First-principles data

Calculations on C13H13ClN2O2 (P2_1, monoclinic) with r2SCAN+rVV10 yield a conduction-band effective mass of 4.80 m₀.
Calculations on LuCsP2S6 (P-1, triclinic) with r2SCAN+rVV10 yield a conduction-band effective mass of 0.91 m₀.
Calculations on Pa2NaRb3Te6 (C2/m, monoclinic) with r2SCAN+rVV10 yield a conduction-band effective mass of 19.00 m₀.
With r2SCAN+rVV10, we obtain for PbK6I8 (Fm-3m, cubic) a conduction-band effective mass of 0.72 m₀.
With DFT-r2SCAN, we obtain for CdMg3S4 (P-43m, cubic) a conduction-band effective mass of 0.27 m₀.
With DFT-r2SCAN, we obtain for HP-Bi2O3 a conduction-band effective mass of 0.34 m₀.
Calculations on C16H24Mn3N22O10 (P-1, triclinic) with r2SCAN+rVV10 yield a conduction-band effective mass of 18.00 m₀.
Calculations on Ba2TiSe5 (P21/c) with r2SCAN+rVV10 yield a conduction-band effective mass of 5.20 m₀.
Calculations on Al2Se2S (I41md) with r2SCAN+rVV10 yield a conduction-band effective mass of 0.41 m₀.
Calculations on AcCdIO6 (P312) with DFT-r2SCAN yield a conduction-band effective mass of 0.50 m₀.
With DFT-r2SCAN, we obtain for PbO (P2_12_12_1, orthorhombic) a conduction-band effective mass of 0.63 m₀.
Calculations on SnNiCu2Se4 (P1, triclinic) with DFT-r2SCAN yield a conduction-band effective mass of 4.00 m₀.
Calculations on CdHo2S4 spinel with r2SCAN+rVV10 yield a conduction-band effective mass of 0.27 m₀.
Calculations on Ra(PF6)2 (P1) with r2SCAN+rVV10 yield a conduction-band effective mass of 0.64 m₀.
Calculations on Pa2RbSbS8 (Cm, monoclinic) with r2SCAN+rVV10 yield a conduction-band effective mass of 15.00 m₀.
With DFT-r2SCAN, we obtain for Lu2SrO4 (Pnma, orthorhombic) a conduction-band effective mass of 0.70 m₀.
Calculations on NaI (Fm-3m) with r2SCAN+rVV10 yield a conduction-band effective mass of 0.28 m₀.
Calculations on YLiFr2Br6 (Fm-3m, cubic) with r2SCAN+rVV10 yield a conduction-band effective mass of 1.70 m₀.
With r2SCAN+U, we obtain for Cr2BiYO8 (F222, orthorhombic) a conduction-band effective mass of 7.10 m₀.
Calculations on Cs6HF5 (C2/m) with r2SCAN+rVV10 yield a conduction-band effective mass of 0.65 m₀.
Calculations on t-AlF3 with DFT-r2SCAN yield a conduction-band effective mass of 0.57 m₀.
With r2SCAN+rVV10, we obtain for BeMg2Br6 (C2/c, monoclinic) a conduction-band effective mass of 0.37 m₀.
With DFT-r2SCAN, we obtain for Sr2BiV3O11 (P-1) a conduction-band effective mass of 4.90 m₀.
Calculations on Y4SeS5 (Immm, orthorhombic) with r2SCAN+rVV10 yield a conduction-band effective mass of 0.36 m₀.
Calculations on BeCdS2 (I-42d, tetragonal) with DFT-r2SCAN yield a conduction-band effective mass of 0.30 m₀.
With DFT-r2SCAN, we obtain for Ra2GdBiO6 (R-3) a conduction-band effective mass of 0.45 m₀.
With DFT-HSE06, we obtain for Ti2In2MnS6 (C2/m, monoclinic) a conduction-band effective mass of 0.86 m₀.
Calculations on MnTl3K4O8 (C2/m, monoclinic) with DFT-r2SCAN yield a conduction-band effective mass of 0.39 m₀.
With DFT-r2SCAN, we obtain for alpha-W2ErKO8 a conduction-band effective mass of 3.90 m₀.
With DFT-r2SCAN, we obtain for La2O2Se (P6_3/mmc, hexagonal) a conduction-band effective mass of 0.96 m₀.
Calculations on C10H12Br10S8 (P-1, triclinic) with r2SCAN+rVV10 yield a conduction-band effective mass of 1.00 m₀.
Calculations on Nb4Ti3Ba2O18 (P2_1/c, monoclinic) with DFT-r2SCAN yield a conduction-band effective mass of 1.60 m₀.